Al12W in Im-3 | AM05 | calculated band gap Eg: 0.00 eV